DFT results

triclinic Ag2BaSiSTe3 in P1
functional: DSH
calculated widest band gap in the vicinity of the Fermi level: 1.424 eV
calculated energy gap between occupied and unoccupied states: 1.424 eV

antifluorite Mg2Ge in Fm-3m, zirconium-on-magnesium substitution, 1 in 16
functional: LDA+SOC
remark: doubtful: the moment doesn't fit the electron count, so bands are partly filled on this k-mesh
calculated widest band gap in the vicinity of the Fermi level: 0.285 eV
calculated energy gap between occupied and unoccupied states: 0.000 eV
measured: undoped Mg2Ge (Fm-3m): band gap = 0.55 eV (polycrystal, thermal gap, extrapolated to 0 K)

orthorhombic AuYOSe in Cmme
functional: hybrid DFT (HSE06)
calculated widest band gap in the vicinity of the Fermi level: 1.303 eV
calculated energy gap between occupied and unoccupied states: 1.303 eV

monoclinic cadmium mercury telluride (Cd2HgTe3) in C2
functional: hybrid DFT (HSE06)
calculated widest band gap in the vicinity of the Fermi level: 1.277 eV
calculated energy gap between occupied and unoccupied states: 1.277 eV

RbScCr2O8 in C2/m, neutral Sc-on-Cr antisite, 36-atom cell
functional: DFT (r2SCAN)
calculated widest band gap in the vicinity of the Fermi level: 1.680 eV
calculated energy gap between occupied and unoccupied states: 1.680 eV

orthorhombic scandium gallium aluminum nitride (ScGa2AlN4) in Amm2, selenium-on-nitrogen substitution (next to 1 Al, 2 Ga and 1 Sc), 1 in 16
functional: vdW-DF-cx
calculated widest band gap in the vicinity of the Fermi level: 1.874 eV
calculated energy gap between occupied and unoccupied states: 0.000 eV

monoclinic ZnCdGeO4 in Cm, neutral fluorine interstitial defect, 28-atom cell
functional: DFT-PBEsol
calculated widest band gap in the vicinity of the Fermi level: 0.864 eV
calculated energy gap between occupied and unoccupied states: 0.000 eV

chalcopyrite-type ZnGeP2, lead-on-zinc substitution, 1 in 8
functional: DFT (r2SCAN)
calculated widest band gap in the vicinity of the Fermi level: 0.250 eV
calculated energy gap between occupied and unoccupied states: 0.000 eV
measured: undoped ZnGeP2 (chalcopyrite, I-42d): band gap = 2.2 eV (0 K, direct)